DFT results

Crystal  Symmetry  Method  Remark  Electron effective mass [mₑ]
monoclinic Ca4As2ClBr  P2/m  r2SCAN meta-GGA  doubtful  0.47
rhombohedral SnAg2GeCl6  R3  WC  -  0.99
rhombohedral MgPb3Se2Te2  R3m  r2SCAN meta-GGA  -  0.24
orthorhombic Na2KSbS2Se2  Fmm2  MN15-L  doubtful  0.95
Ba2Se2S  Cmc21  r2SCAN meta-GGA  doubtful  0.50
Y3ScS8  P1  r2SCAN meta-GGA  -  0.49
Ac4N2TeSeI2  Cm  mBEEF  -  0.45
monoclinic MoTl2O2S2  C2/c  r2SCAN meta-GGA  -  1.66
orthorhombic Bi2OSe2  Cmc2_1  r²SCAN+D3(BJ)-ATM  -  0.32
AsSBr  P21/m  r²SCAN+D4  doubtful  0.39
monoclinic Na2SiN2  C2/m  GAM  -  0.29
orthorhombic BiCuRb2  Cmcm  r²SCAN+SOC  -  0.20